[r2SCAN+D4] RbMgTlF4 in I4mm, no. 107, +1.2% biaxial strain in the (001) plane: lowest Γ-point phonon frequency excluding acoustic modes (imaginary reported as negative) = 52.08 1/cm, average high-frequency dielectric constant = 2.614, orientationally averaged refractive index in the long-wavelength limit = 1.617, extraordinary minus ordinary refractive index = -0.049
[rigid-ion Morse (force field)] ordered Ba2Si0.5Ge0.5O4 in Pmn21, no. 31, at 16 GPa: lowest Γ-point phonon frequency excluding acoustic modes (imaginary reported as negative) = -69.21 1/cm
[MACE-MPA-0 (machine-learned potential)] ordered BeZn2S2.5Se0.5 in P3m1, no. 156: lowest Γ-point phonon frequency excluding acoustic modes (imaginary reported as negative) = 42.24 1/cm
[SevenNet-0 (machine-learned potential)] Fe2AlGe in Fm-3m, no. 225: lowest Γ-point phonon frequency excluding acoustic modes (imaginary reported as negative) = 144.5 1/cm